compound & space group & system & theory & remark & surface energy [J/m2] \\
\hline
Cu$_3$Ni & Pm$\bar{3}$m & (111) surface, 4.1 Å thick film & SevenNet-l3i5 (machine-learned potential) & - & 1.4 \\
CuAl$_7$ & Pmmm & (110) surface, 6.8 Å thick film & PBEsol & - & 0.9 \\
InAl$_2$N$_2$P & P3m1 & (11$\bar{2}$0) surface, 6.9 Å thick film & AM05 & doubtful: it includes the strain energy of another functional's geometry & 0.9 \\
CoPd & R-3m & (10-10) surface, 3.9 Å film & MACE-MPA-0 (machine-learned potential) & - & 1.7 \\